Within PBEsol, TiSnO4 [Cmmm] (1 + 1 superlattice) is found to have an average bond length from Sn to its 6 closest atoms of 2.061 Å.